DFT results

HfSnGeSiO8 (Imm2, no. 44); LAK (remark: doubtful: the cell and its end members may not have kept one structure); formation energy referenced to the Immm phases of HfSn2SiO8 and HfGe2SiO8: 8.545 meV/atom